First-principles data

Task: estimate the r²SCAN result for rhombohedral Fe7Ga2La3 (space group R-3m).
Answer: average Bader charge of La 1.13 e, average Bader charge of Fe -0.36 e and average Bader charge of Ga -0.42 e

Task: estimate the r²SCAN result for Mg3IrAg2In3 (space group P-62m).
Answer: plasma energy 4.59 eV, root-mean-square Fermi velocity 7.15 ×10⁵ m/s, product of resistivity and mean free path 19.4 ×10⁻¹⁶ Ω m², minimum unscreened plasma frequency 3.78 eV, largest principal plasma frequency 4.95 eV and ρ_0λ along the best axis 17.2 ×10⁻¹⁶ Ω m²

Task: estimate the r²SCAN+rVV10 shifted to the HSE06 gap result for orthorhombic Br5In3Sn (space group P212121).
Answer: index of refraction along a at a wavelength of 589 nm 2.81, n (E ∥ b, λ = 589 nm) 2.73 and refractive index along the c axis at 589 nm 2.85

Task: estimate the r²SCAN+U result for orthorhombic Ni2O7SrTi2 (space group Fmm2).
Answer: energy above the convex hull 45 meV/atom and ρ_calc 5.18 g cm⁻³